Computed values

r2SCAN+rVV10 gives K1 Rb1 Te4 Zn3 (No. 46) an average volume per atom of 31.5 Å3/atom. r2SCAN gives the (10-14) face of Y2O3 (yttria) (No. 167) a surface energy σ of 1.44 J/m^2. Experiment gives Y2O3 (cubic, Ia-3) a mean surface energy of 1.66 J/m² (surface enthalpy). r2SCAN predicts that the (110) face of Be2 Te3 Zn1 (No. 36) has a VBM depth below vacuum of 5.51 eV. r2SCAN+rVV10, from the Fermi surface gives Ag1 Au3 Rb3 (No. 63) an average Drude plasma frequency of 3.43 eV.